At the r²SCAN level, Nb6MoPt [I4/mmm] shows a V_zz(Mo) of -15.8 ×10²¹ V/m², an electric field gradient asymmetry η at the molybdenum nucleus of 0.00, a Mo NQCC (absolute value) of 8.42 MHz and a highest Mo NQR frequency of 2.52 MHz.